First-principles data

Crystal, System, Theory, Remark, Shortest bond length between an Cl atom of the adsorbate and an Hf atom of the surface [Å], Largest change in Si–Cl bond distance upon adsorption [Å], Largest change in Si–C bond distance upon adsorption [Å]
SiMe3Cl adsorbed on bare monoclinic HfO2(-111), "intact molecule, surface coverage 0.76 nm^-2", r2SCAN+rVV10, "at best metastable, as a reacted form is lower in r2SCAN+rVV10", 2.95, 0.047, -0.012